DFT results

crystal; symmetry; system; theory; remark; result; experimental value
HfTaTeSSe2; C2/m, no. 12; -; HSE06+D3(BJ); -; calculated E_gap 0.00 eV; -
CsKLi2TiSe4; P2, no. 3; -; HSE06; -; E_form -1.43 eV per atom; -
Sr2IrN2; I4/mmm; -; HSE06; -; density of states within about 0.2 eV of the Fermi energy 0.565 states/eV per atom; -
Sr3GeO5; I4/mcm; -; r2SCAN; -; "a-axis lattice constant 6.882 Å; c lattice constant 11.23 Å"; -
La5As4Bi; I4/mmm; (110) surface, 12.4 Å film; r²SCAN+SOC; -; density of states within about 0.2 eV of the Fermi energy 0.059 states/eV per atom; -
MnIr3Al2; P-3m1, no. 164; (10-10) face, 14.7 Å thick; LDA; doubtful: it includes the strain energy of another functional's geometry; γ_surf 2.72 J/m2; -
Ba6Au3As2P; Immm, no. 71; -; HSE06; doubtful: it includes the strain energy of another functional's geometry; Ba2AuP–Ba2AuAs mixing energy (Fm-3m endmembers as reference) -0.100 meV/atom; -
La3Y2LuO9; P3m1; N substituting for O (next to 2 La, 1 Lu and 1 Y), 3.7% N; HSE06; -; "calculated width of the largest electronic gap close to EF 2.675 eV; calculated E_gap (HOMO-LUMO) 2.675 eV; net magnetic moment of the simulation cell (spin only) 1 μB; largest local magnetic moment (spin contribution) 0.766 μB"; -
TaIr; Pmma, no. 51; -; HSE03; -; density of states within about 0.4 eV of the Fermi energy 0.652 states/eV per atom; -
MgCd2Hg2Te5; Cm, no. 8; -; PBE0; -; "calculated width of the largest electronic gap close to EF 1.708 eV; calculated E_gap (HOMO-LUMO) 1.708 eV"; -
KBaHgSb; F-43m, no. 216; neutral barium monovacancy (V_{Ba}), simulation box of 32 atoms; r²SCANh; -; calculated width of the largest electronic gap close to EF 0.439 eV; -
CaIrInGa2Al; Pmma, no. 51; -; SevenNet-l3i5 (machine-learned potential); -; "VRH shear modulus G 19.57 GPa; VRH-averaged elastic modulus E 53.91 GPa; Poisson's ratio νH in the Hill approximation 0.378; longitudinal wave speed cL in a polycrystal 3.721 km/s; vt (polycrystal) 1.649 km/s; θD^el 205.0 K"; -
Ba4N2F; R-3m, no. 166; arsenic replacing nitrogen (As_{N}), 1 of 8 replaced; r²SCAN+rVV10; doubtful: it includes the strain energy of another functional's geometry; substitutional energy -0.09 eV; -
TlHgCl3; Pnma; (001) surface, 13.9 Å film; MS1; doubtful: it includes the strain energy of another functional's geometry; γ_surf 0.06 J/m2; -
CeRu2P2; I4/mmm, no. 139; neutral ruthenium monovacancy (V_{Ru}), supercell size: 25 atoms, reference: pure elements; r2SCAN; doubtful: it includes the strain energy of another functional's geometry; E_f 1.33 eV; -
Sc4Te4Se; C2/m, no. 12; (110) face, 7.5 Å thick; r2SCAN; -; γ_surf 0.95 J/m2; -
Ta2MnRu; P4/mmm, no. 123; (110) face, 6.5 Å thick; PBEsol; -; "mean nearest-neighbour distance 2.587 Å; distance between the top and bottom atomic planes of the slab 4.362 Å; shortest interatomic distance 2.487 Å"; -
TiAl7; P2/m; Zr substituting for Ti, 1 in 4; r²SCAN+SOC; -; density of states within about 0.4 eV of the Fermi energy 0.430 states/eV per atom; -
ScAu4; I4/m, no. 87; -; HSE03; -; density of states within about 0.2 eV of the Fermi energy 0.249 states/eV per atom; -
TaMoS2Se2; P2/m; -; r²SCAN+D3(BJ); -; average interlayer spacing 6.273 Å; -
Ti3C2N; Immm, no. 71; -; PBEsol; -; compression modulus 281 GPa; -
IrF4; Fdd2; (010) surface, 16.7 Å film; PBEsol; -; WF 7.25 eV; -
Cu3Al4; R-3m, no. 166; tin replacing aluminum (Sn_{Al}) (next to 6 Al and 6 Cu), 6.25% Sn-doped; PBEsol; -; density of states within about 0.4 eV of the Fermi energy 0.319 states/eV per atom; -
Al2O3; P63/mmc, no. 194; -; HSE06; -; "a-axis lattice constant 3.005 Å; c lattice constant 11.50 Å; density 3.764 g/cm3; mean nearest-neighbour distance 1.863 Å; shortest interatomic distance 1.735 Å"; a = 5.63 Å (χ), density = 3.35 g/cm³ (χ)
SrAuBi2; P4/nmm, no. 129; (100) face, 9.5 Å thick; HSE06; -; calculated E_gap 0.00 eV; -
hexagonal WC; P-6m2, no. 187; sulfur replacing carbon (S_{C}), 1 of 18 replaced; PET-MAD-S 1.6 (machine-learned potential); -; substitutional energy 1.36 eV; -
LiInP2O7; P21, no. 4; neutral lithium self-interstitial (Li_{i}), supercell size: 44 atoms, reference: pure elements; r2SCAN; -; E_f -0.39 eV; -
Mg2InBi; P4/mmm, no. 123; arsenic replacing bismuth (As_{Bi}), 1 of 8 replaced; MS0; doubtful: it includes the strain energy of another functional's geometry; substitutional energy -0.08 eV; -
Ga5AlAs5Sb; Pm; neutral Al-on-Ga antisite (site 1 of 5), 24-atom cell, from the pure elements; PBEsol; -; E_f -0.17 eV; -
Na2TaBiO6; R3; Cd substituting for Na (site 2 of 2), 1 in 8; r2SCAN; -; substitutional energy 1.25 eV; -
Cu8P; I4/mmm, no. 139; (100) face, 11.3 Å thick; PBEsol; -; density of states within about 0.2 eV of the Fermi energy 0.342 states/eV per atom; -
alpha-ZrSi; -; (110) face, 6.6 Å thick; r²SCAN+SOC; -; density of states within about 0.2 eV of the Fermi energy 0.413 states/eV per atom; -